formula	space group	case	functional	remark	result	observed
LaInAl	P-6m2, #187	-	AM05	-	DOS within ~0.2 eV of EF 0.507 states/eV per atom; mean Fermi velocity ⟨vF⟩ 5.023 10⁵ m/s	-
Zn2Ga2N2SO	Pm, #6	-	HSEsol	-	direction-averaged hole mass mh (harmonic mean) 0.482 m₀	-
triniobium octabromide (Nb3Br8)	-	neutral Br-site vacancy (V(Br)) (site 2 of 4) in a sheet, 33-atom cell, Br-rich growth conditions	rev-vdW-DF2	doubtful: it includes the strain energy of another functional's geometry	E_form 3.79 eV	-
cadmium silicon diphosphide chalcopyrite	-	Ga at the Si position (Ga(Si)), 1/8 substitution	r²SCAN-L	-	energy of substitution 0.63 eV	-
alpha-ZrSi	Pnma	-	DFT-LDA	-	computed E_gap 0.00 eV	band gap = 0 eV (B27, metallic, no gap)
La6Rh2CoAu	R3, #146	neutral La-site vacancy (V(La)) (site 1 of 2), supercell size: 30 atoms	DFT (PBEsol)	-	DOS within ~0.4 eV of EF 0.835 states/eV per atom	-
Pd3NiGa4	R3, #146	Au at the Ni position (Au(Ni)), 1/4 substitution	DFT-LDA	-	DOS within ~0.4 eV of EF 0.271 states/eV per atom	-
MoRu5	P-6m2, #187	Ni at the Ru position (Ni(Ru)) (site 4 of 6), 10% Ni substitution	r²SCAN+SOC	-	DOS within ~0.4 eV of EF 0.932 states/eV per atom	-